{"compound": "diamond (C)", "system": "Au_{C} defect, charge -2, spin 1/2, about Cs symmetry, nucleus: C with 4 C at 1.52 to 1.55 Å, 5.35 Å from the atom with the most spin, mean of 2 alike", "method": "r2SCAN on HSE06 geometries", "remark": "in a test radical the isotropic part was over 25% off the all-electron value", "isotropic ¹³C hyperfine coupling constant [MHz]": 28.2, "axial component b of the carbon-13 hyperfine tensor (A∥ = a + 2b) [MHz]": 1.96}